According to r2SCAN, monoclinic Li₂MgZrS₄ (space group #10) has an average electron effective mass of 0.51 m_0. At the r2SCAN+D3(BJ) level, a sheet of Sn2S3Se (space group P-1) (2 layers) shows an average electron effective mass of 0.35 m_0.